Calculated properties

rhombohedral pentacopper silicide (space group R32, #155); PBEsol; formation energy: -0.09 eV per atom
rhombohedral Nb3V3Ir2 (space group R32, #155); HSE06; formation energy: -0.55 eV per atom
rhombohedral thallium bismuth sulfide (space group R-3m, #166); PET-OMat-S (machine-learned potential); formation energy: -0.42 eV per atom
hexagonal HfNbCAl (space group P63mc, #186); OFR2 (remark: doubtful: it includes the strain energy of another functional's geometry); formation energy: -0.71 eV per atom